Computed values

According to r2SCAN meta-GGA, an O atom (bonded to 2 In and 1 Zn; 3.57 Å from the defect) at an O vacancy (charge 0; the missing O was bonded to 1 In, 1 Ga and 2 Zn; nearest metals Ga at 1.7 Å, In at 1.8 Å, Zn at 1.9 Å, Zn at 2.8 Å and Zn at 2.9 Å) in amorphous mixed oxide of indium, gallium and zinc in the atomic proportions 5:1:6 (remark: such values missed their lab check; a learned potential made the glass) has an oxygen-17 quadrupolar coupling C_Q of 4.86 MHz and an asymmetry parameter of the nuclear quadrupole interaction of 0.59.
At the rev-vdW-DF2//r2SCAN+rVV10 level, the etch step (*N)SiF3 + HCl(g) → *NH + SiClF3(g) (HCl breaking the last Si-N back bond; once the site has reacted with 2 HF) on amorphous Si3N4 with 4.3 NH2 and 4.3 NH per nm² (at the Si that starts bonded to F at 1.58, F at 1.58, F at 1.58 and N at 1.67 Å, whose 1.67 Å bond breaks, 1.16 nm² cell) (remark: not checked against measurements; its edge-sharing tetrahedra may be unusually reactive; one patch of a glass that a learned potential made; one site of one small amorphous model; the surface is metastable, as it has a lower form) shows an E(separated products) − E(separated reactants) of 0.38 eV, an energy change on forming the adsorbed products from the separated reactants of 0.09 eV and an energy required to desorb the volatile reaction product of 0.30 eV.
At the rev-vdW-DF2 level, AlH2(N(CH3)2)/W(110) (remark: this method missed its lab check) shows an adsorption energy E_ads (negative = bound) of -3.45 eV and a formation energy ΔEf with respect to solid aluminum and gaseous CH4, NH3 and H2 of -1.07 eV.
At the DFT-LDA level, Ti-doped antipolar orthorhombic Pbca ZrO2 with 6.25% of the cation sites occupied by Ti (fully relaxed, single Zr30Ti2O64 SQS) (remark: not checked against measurements) shows a ΔE relative to the polar Pca2_1 phase of -11.2 meV per formula unit.
At the ωB97M-V//ωB97X-D3(BJ) level, gaseous P(vinyl)2 (name: divinylphosphorus) (remark: not checked against measurements) shows a vertical ionization potential of 7.40 eV, an adiabatic ionization energy of 7.33 eV, an E(neutral) − E(anion) with both at the neutral equilibrium geometry of 1.17 eV, an adiabatic electron affinity of 1.31 eV and a vertical detachment energy (VDE) of the anion of 1.34 eV.
According to r2SCAN meta-GGA, tetragonal P42/nmc ZrO2 with Ba substituting 9.38% of the cation sites and charge-compensating vacancies on 4.69% of the O sites (fully relaxed, single Zr29Ba3O61 SQS) (remark: not checked against measurements; the tetragonal cell is distorted, and is tetragonal only on average) has a minimum pseudocubic lattice parameter of 5.164 Å, a second-longest pseudocubic lattice parameter of 5.191 Å and a longest edge of the pseudocubic cell of 5.226 Å.
At the HSE06 on r2SCAN geometries level, a Zn atom (bonded to 4 O; 3.95 Å from the defect) at interstitial H (charge -1; as H on metal; nearest metals In at 1.7 Å, Ga at 2.6 Å, Zn at 2.7 Å, Ga at 2.8 Å and Zn at 3.1 Å) in amorphous mixed oxide of indium, gallium and zinc in the atomic proportions 2:1:3 (remark: such values missed their lab check; a learned potential made the glass; usually not the lowest form at this charge; includes a lasting rearrangement of the glass) shows a ⁶⁷Zn quadrupolar coupling constant C_Q of 24.8 MHz.
According to RPBE//rev-vdW-DF2, Mo(CO)2(NO)(ads) → Mo(CO)2(ads) + NO(ads) on Mo(321) (remark: the saddle has no imaginary mode on a rigid slab) has an energy barrier for the surface reaction from the adsorbed initial state of 0.50 eV.
At the r2SCAN + T-matrix and Boltzmann transport level, Ca_Zn in ZnInGaO4 (space group R3m) (ordered structural model, uncharged defects at 1 × 10²⁶ m⁻³, orientation-averaged) (remark: this method missed its lab check; the real, disordered material conducts heat much less well; probably a little high, from the phonon mesh) shows a relative reduction in κph (300 K) of 10 % and an added lattice thermal resistivity Δ(1/κL) at 300 K of 4.6 m K/kW.
At the DD-RSH-CAM level, B_F in rhombohedral YOF (space group R-3m) shows a highest stable charge q of 4 e.
According to r2SCAN+rVV10, a single Ru adatom on Sb-substituted Cu(100) (Sb in 1/4 of the top layer) (remark: the adatom is metastable, as it's lower once it enters or rearranges the surface; the added element's arrangement is assumed) has an energy change on exchange with a surface atom of -2.079 eV.
According to scalar-relativistic MP2, a single gas-phase pair of neutral Se and Hf atoms (lowest-energy electronic solution found, vs. two non-interacting atoms) (remark: not checked against measurements; lacks spin-orbit coupling, which matters here; less sure, as one determinant describes the pair poorly) has an interaction energy ΔE_int at 1.2 Å of 78.49 eV.
At the ωB97M-V//r2SCAN+rVV10 level, the reaction Ga* + 2 Zn(CH3)2(g) → [2 Zn in Ga's place, with 1 CH3 adsorbed]* + Ga(CH3)3(g) at a top Ga atom (originally bonded to 3 O) on bare β-Ga2O3(010) (1.37 nm² cell) (remark: not checked against measurements; the surface is metastable, as it has a lower form) shows an energy of reaction for the conversion of -2.73 eV.
At the HISS level, nitrogen vacancy near the Si3N4/Si(001) interface (a-Si3N4 side, 2.4 Å from interface 1, site with 3 Si nearest neighbors) (remark: one site in one model; a metastable level in HSE06; the same calculation in HSE06 missed its lab check) shows a thermodynamic charge-state transition energy (0/-1) from the top of the silicon valence band of 0.48 eV.
At the ωB97M-V/SMD//B3LYP-D4 with no outer waters level, aqueous [TiF2(OH)2(H2O)2] (distorted octahedral, singlet) shows a q_IAO(Ti) of 1.56 e, a mean IAO charge of the coordinated fluorine atoms of -0.58 e, a mean net charge per inner-sphere water molecule in the intrinsic atomic orbital basis of 0.14 e, a mean q_IAO per OH ligand of -0.34 e and a maximum hydrogen IAO charge of 0.431 e.
At the r2SCAN ΔSCF on r2SCAN+rVV10 geometries level, a surface Ir atom (bonded to 9 Ir, and to Cl of the adsorbate; 1.2 Å below the adsorbate-free surface's top heavy atom; one of 2 alike) beside reacted SiH2Cl2 (split into ClHSi (on Ir and O), OH (with O from the slab, with no bond to the surface) and Cl (on Ir)) on Ir(111) slab with a p(2×2) array of O adatoms in threefold fcc positions (¼ monolayer) (at a coverage of 0.98/nm²) (remark: its lab check passed, but had no case like this; other products may be lower) shows an Ir 4f7/2 core-electron binding energy (CEBE) from EF on a scale anchored to one measured line of 60.48 eV, an Ir 4f7/2 core-level shift with respect to the substrate line of -0.33 eV, an Ir 4f7/2 initial-state shift vs. the substrate line of -0.37 eV and a ΔBE_final(Ir 4f7/2) vs. substrate peak of 0.04 eV.